Ir₂PtNiAl₄ (P4mm, No. 99), point defect Ru_Ir (8-fold site), 1 in 8
functional: DFT-LDA
DOS near E_F (about ±0.4 eV): 0.306 states/eV per atom

2H-NbS2 (P63/mmc), Se substituting for S, 1 in 16
functional: GFN1-xTB (tight binding)
remark: doubtful: it relaxed to a cell whose proportions differ from the given one's by over 8%
DOS near E_F (about ±0.4 eV): 1.009 states/eV per atom

Ca₂Ir₃PtSi₄ (C222, No. 21)
functional: HSE12s
DOS near E_F (about ±0.4 eV): 0.366 states/eV per atom

Sr₄Pd₅Zn₃ (P6̄m2, No. 187), point defect Arᵢ⁰, 36-atom cell
functional: OFR2
DOS near E_F (about ±0.4 eV): 0.386 states/eV per atom

Ca₂Au₄AgGa₃ (P4̄m2, No. 115), point defect Gaᵢ⁰, 30-atom cell
functional: HSE
DOS near E_F (about ±0.4 eV): 0.324 states/eV per atom

PdNiSb (F4̄3m, No. 216), point defect Si_Sb, 1 in 8
functional: optB86b-vdW
DOS near E_F (about ±0.4 eV): 0.679 states/eV per atom

NbSeS (Cm, No. 8)
functional: SCAN+rVV10
DOS near E_F (about ±0.4 eV): 0.712 states/eV per atom

Ru₆NiCu₂Al₅ (P4mm, No. 99), point defect Fe_Ru (site 3 of 6), 8.33% Fe
functional: GGA-PBEsol
DOS near E_F (about ±0.4 eV): 0.946 states/eV per atom
spin polarization near the Fermi level: -6.35 %
M_tot per cell: 1.942 Bohr magnetons
maximum atom-resolved spin moment: 1.168 Bohr magnetons

Sc₄Pt₂AgZn (R3̄m, No. 166)
functional: r²SCAN
DOS near E_F (about ±0.4 eV): 0.597 states/eV per atom

Ti₈C₃N₅ (P1̄, No. 2)
functional: r²SCAN
DOS near E_F (about ±0.4 eV): 0.335 states/eV per atom

SrAl₄Ga₂ (Pmm2, No. 25)
functional: GGA-PBEsol
DOS near E_F (about ±0.4 eV): 0.306 states/eV per atom

Mg2Si (Pnma)
functional: r²SCAN
DOS near E_F (about ±0.4 eV): 0.161 states/eV per atom

Hf₁₀PtSb₅ (C2, No. 5), point defect Sb_Hf⁰ (15-fold site), 32-atom cell
functional: SCAN+rVV10
DOS near E_F (about ±0.4 eV): 0.610 states/eV per atom

Mg₃Y₃PdCuGa (P6̄, No. 174), point defect Cd_Cu, 25% Cd
functional: HSE
DOS near E_F (about ±0.4 eV): 0.566 states/eV per atom

Ca₂IrPt₃Si₄ (C222, No. 21), point defect Zr_Ca, 1 in 6
functional: r²SCAN
DOS near E_F (about ±0.4 eV): 0.342 states/eV per atom

CaPdAs₂ (P2₁/m, No. 11)
functional: HSE
DOS near E_F (about ±0.4 eV): 0.287 states/eV per atom